## HfCr2N (space group P4/nmm), on the lattice of HfV2N
optB88-vdW results
density of states within about 0.2 eV of the Fermi energy: 0.662 states/eV per atom

## HfNi2Si2 (space group I4/mmm), +2% uniaxial strain along [001]
HSE06 hybrid DFT results
density of states within about 0.2 eV of the Fermi energy: 0.352 states/eV per atom
strain energy: 2.733 meV per atom
uniaxial stress σ (positive in tension): 3.263 GPa

## PdCuSb₂ (space group P3̄m1)
rSCAN results
density of states within about 0.2 eV of the Fermi energy: 0.373 states/eV per atom
average Fermi velocity: 8.095 10⁵ m/s

## Ir₂AgZn₃ (space group Cmmm)
SCAN results
density of states within about 0.2 eV of the Fermi energy: 0.213 states/eV per atom

## Pt3CuAl2 (space group P4/mmm), on the lattice of Rh3CuAl2
optB86b-vdW results
density of states within about 0.2 eV of the Fermi energy: 0.377 states/eV per atom

## Cu₂GaZn₃ (space group P4̄m2)
r2SCAN meta-GGA results
density of states within about 0.2 eV of the Fermi energy: 0.307 states/eV per atom
direction-averaged Drude plasma frequency: 9.021 eV
free-carrier plasma energy in the ab plane: 9.123 eV
c-axis Drude plasma frequency: 8.815 eV
ρ × λ (directional average): 7.473 10⁻¹⁶ Ω m²
basal-plane ρλ: 7.331 10⁻¹⁶ Ω m²

## NbRuIrMo (space group Pmmm)
DFT-LDA results
density of states within about 0.2 eV of the Fermi energy: 1.027 states/eV per atom
average Fermi velocity: 5.242 10⁵ m/s

## CsCl-type PdCu, under biaxial strain of -1% in the (111) plane
HISS results
density of states within about 0.2 eV of the Fermi energy: 0.177 states/eV per atom
average Fermi velocity: 11.08 10⁵ m/s
strain energy: 2.761 meV per atom
average in-plane stress (σ_xx + σ_yy)/2 (tensile > 0): -3.283 GPa

## Ag₃CuAu₂Sn₂ (space group Amm2)
MS-PBEl results
density of states within about 0.2 eV of the Fermi energy: 0.268 states/eV per atom

## Ca₂Ag₃La (space group P4/mmm), lattice fixed to that of Ca₂Mg₃La
WC results
density of states within about 0.2 eV of the Fermi energy: 0.829 states/eV per atom

## MnPt₈ (space group I4/mmm), +4.5% [100]/[001] shear strain
r2SCAN+rVV10 results
density of states within about 0.2 eV of the Fermi energy: 0.948 states/eV per atom
spin polarisation near the Fermi level: 16.08 %
maximum local spin moment: 4.085 μ_B
strain energy: 11.06 meV per atom
shear stress component: 5.239 GPa

## LuAuGe (space group P6₃mc), ε_[11̄00] = -1%, uniaxial
N12 results
density of states within about 0.2 eV of the Fermi energy: 0.187 states/eV per atom